Computed values

crystal	system	functional	remark	result
a 4-layer stack of BN in Ab Bc Ab Bc stacking	sites lettered from the bottom, anions in capitals	LDA	not checked against measurements; the LDA lacks long-range dispersion	binding energy per pair of adjacent layers 10.31 meV/Å^2
van der Waals stack of 3 WSe2 monolayers in an AbA–BaB–AbA arrangement	sites lettered from the bottom, anions in capitals	LDA	not checked against measurements; the LDA lacks long-range dispersion	binding energy per pair of adjacent layers 13.48 meV/Å^2
a 5-layer stack of WS2 in AbA CaC BcB AbA BaB stacking	sites lettered from the bottom, anions in capitals	r²SCAN+rVV10	not checked against measurements	binding energy per pair of adjacent layers 22.42 meV/Å^2; out-of-plane potential difference (top minus bottom, in vacuum) 164.9 mV; out-of-plane 2D polarisation (positive upwards) 1.460 pC/m
5-layer stack of MoS2 in AbA BcB CbC BaB AbA stacking	sites lettered from the bottom, anions in capitals	r²SCAN+rVV10	not checked against measurements	binding energy per pair of adjacent layers 22.24 meV/Å^2; out-of-plane potential difference (top minus bottom, in vacuum) -112.6 mV; out-of-plane 2D polarisation (positive upwards) -0.997 pC/m